Calculated properties

1. Cl substituting for Ir at the Σ3 (112)[1-10] symmetric tilt grain boundary in IrAl with the CsCl structure, 1 solute atom per 0.88 nm²: r2SCAN (remark: not checked against measurements) lowest segregation energy, referenced to a substitutional site in bulk IrAl (negative values favour segregation) -1.30 eV